Simulation summary

compound  symmetry  system  method  remark  result
hexagonal La2O3  P-3m1  F on O's site next to N on O's site, charge -2, on the O site with 6 La at 2.73 Å and the O site with 4 La at 2.37 to 2.45 Å  r²SCAN  such values missed their lab check  initial-state O 1s core-level binding-energy shift relative to the perfect crystal (single atom 3.1 Å from the defect center, lower value of the 2 inequivalent sites at that distance) -0.20 eV; initial-state O 1s core-level shift (CLS, binding-energy scale) from pristine bulk for one atom in the shell 3.1 Å from the defect center, higher in value of the shell's 2 site classes -0.13 eV; initial-state O 1s core-level binding-energy shift relative to the perfect crystal (single atom 3.6 Å from the defect center, lower value of the 2 inequivalent sites at that distance) -0.18 eV; oxygen 1s initial-state chemical shift in binding energy, referenced to the perfect lattice and averaged over the 2 atoms in the higher-valued of 2 distinct sets lying 3.6 Å from the centre of the defect -0.11 eV; defect-induced change in the 1s binding energy of one oxygen atom 4.5 Å from the center of the defect (initial-state model, relative to the perfect crystal) -0.15 eV; defect-induced change in the 1s binding energy of one oxygen atom 5.2 Å from the center of the defect (initial-state model, relative to the perfect crystal) -0.24 eV
monoclinic ZrO2  P21/c  Al on Zr's site next to Ge on Zr's site, charge -1  r²SCAN  such values missed their lab check  defect-induced change in the 1s binding energy of one oxygen atom 4.5 Å from the center of the defect (initial-state model, relative to the perfect crystal) -0.68 eV
monoclinic HfO2  P21/c  Al on Hf's site next to Sr on Hf's site, charge -3  r²SCAN  such values missed their lab check  defect-induced change in the 1s binding energy of one oxygen atom 4.3 Å from the center of the defect (initial-state model, relative to the perfect crystal) -0.97 eV
ordered Hf0.5Zr0.5O2  #7  Y-La pair (Y(Hf)–La(Zr)), polar orthorhombic phase, Hf and Zr in alternate (001) planes, charge 0  r²SCAN  such values missed their lab check  initial-state O 1s core-level shift (CLS, binding-energy scale) from pristine bulk for one atom in the shell 4.0 Å from the defect center, higher in value of the shell's 2 site classes -0.20 eV; defect-induced change in the 1s binding energy of one oxygen atom 4.1 Å from the center of the defect (initial-state model, relative to the perfect crystal) -0.16 eV; defect-induced change in the 1s binding energy of one oxygen atom 4.6 Å from the center of the defect (initial-state model, relative to the perfect crystal) 2.84 eV; defect-induced change in the 1s binding energy of one oxygen atom 6.9 Å from the center of the defect (initial-state model, relative to the perfect crystal) 0.28 eV